Computed values

Rb2Au2I5Cl in Cm / DFT (PBEsol) / mixing enthalpy with respect to C2/m RbAuI3 and C2/m RbAuCl3 1.040 meV atom⁻¹